When SiTe (P-3m1) is calculated with r2SCAN+rVV10, the Si 3p PDOS per atom integrated over occupied states is 2.5, the Te 5s PDOS per atom integrated over occupied states is 1.8, the occupied Te 5s band center relative to the Fermi level is -12.09 eV, the Te 5p PDOS per atom integrated over occupied states is 4.1 and the occupied Te 5p band center relative to the Fermi level is -3.86 eV.
We ran r²SCAN on Hf3IrCu2 (P-3m1, no. 164) and found that its Hf 5d PDOS per atom integrated over occupied states is 3.1, its occupied Hf 5d band center relative to the Fermi level is -2.77 eV, its Ir 5d PDOS per atom integrated over occupied states is 7.9, its occupied Ir 5d band center relative to the Fermi level is -3.75 eV, its Cu 3d PDOS per atom integrated over occupied states is 9.6 and its occupied Cu 3d band center relative to the Fermi level is -3.55 eV.
When Ca2YNbO6 (P2_1/c, no. 14) is calculated with r²SCAN, the Y 4d PDOS per atom integrated over occupied states is 1.2, the normalized first moment of the occupied Y 4d projected density of states about the VBM is -2.21 eV, the Nb 4d PDOS per atom integrated over occupied states is 2.5, the normalized first moment of the occupied Nb 4d projected density of states about the VBM is -3.18 eV, the O 2p PDOS per atom integrated over occupied states is 5.1 and the normalized first moment of the occupied O 2p projected density of states about the VBM is -1.55 eV.
We ran r²SCAN on MgAl2O4 (R3m, no. 160) and found that its Al 3p PDOS per atom integrated over occupied states is 0.7, its normalized first moment of the occupied Al 3p projected density of states about the VBM is -3.57 eV, its O 2p PDOS per atom integrated over occupied states is 5.3 and its normalized first moment of the occupied O 2p projected density of states about the VBM is -2.45 eV.
When ordered AgIn0.5Al0.5 (Pmm2, no. 25) is calculated with r²SCAN, the Ag 4d PDOS per atom integrated over occupied states is 9.8, the occupied Ag 4d band center relative to the Fermi level is -5.61 eV, the In 5s PDOS per atom integrated over occupied states is 1.2, the occupied In 5s band center relative to the Fermi level is -5.93 eV, the In 5p PDOS per atom integrated over occupied states is 2.3 and the occupied In 5p band center relative to the Fermi level is -3.97 eV.
When PdGa5 (P2_1/m, no. 11) is calculated with r²SCAN, the Pd 4d PDOS per atom integrated over occupied states is 9.2, the occupied Pd 4d band center relative to the Fermi level is -4.22 eV, the Ga 4s PDOS per atom integrated over occupied states is 1.1, the occupied Ga 4s band center relative to the Fermi level is -6.22 eV, the Ga 4p PDOS per atom integrated over occupied states is 1.9 and the occupied Ga 4p band center relative to the Fermi level is -4.07 eV.
We ran r²SCAN on Pt3ZnSi5 (C2/c, no. 15) and found that its Pt 5d PDOS per atom integrated over occupied states is 8.9, its occupied Pt 5d band center relative to the Fermi level is -5.05 eV, its Zn 3d PDOS per atom integrated over occupied states is 10, its occupied Zn 3d band center relative to the Fermi level is -7.59 eV, its Si 3p PDOS per atom integrated over occupied states is 2.8 and its occupied Si 3p band center relative to the Fermi level is -4.54 eV.
When C9H12Cu2N8O3 (P-1) is calculated with r2SCAN+rVV10, the N 2p PDOS per atom integrated over occupied states is 3.7, the normalized first moment of the occupied N 2p projected density of states about the VBM is -4.40 eV, the H 1s PDOS per atom integrated over occupied states is 0.6 and the normalized first moment of the occupied H 1s projected density of states about the VBM is -5.70 eV.
We ran r²SCAN on TaAu5 (P4/mmm, no. 123) and found that its Ta 5d PDOS per atom integrated over occupied states is 4.1, its occupied Ta 5d band center relative to the Fermi level is -2.66 eV, its Au 5d PDOS per atom integrated over occupied states is 9.7 and its occupied Au 5d band center relative to the Fermi level is -4.55 eV.
When Rh5Ga2P (Pbam, no. 55) is calculated with r²SCAN, the P 3p PDOS per atom integrated over occupied states is 3.3 and the occupied P 3p band center relative to the Fermi level is -5.59 eV.
When Sr3Ca4Bi4 (Immm, no. 71) is calculated with r2SCAN+rVV10, the Bi 6s PDOS per atom integrated over occupied states is 1.8, the occupied Bi 6s band center relative to the Fermi level is -10.91 eV, the Bi 6p PDOS per atom integrated over occupied states is 4.9 and the occupied Bi 6p band center relative to the Fermi level is -2.38 eV.
We ran r²SCAN on KGeBS4 (P2_1, no. 4) and found that its S 3p PDOS per atom integrated over occupied states is 4.5 and its normalized first moment of the occupied S 3p projected density of states about the VBM is -2.48 eV.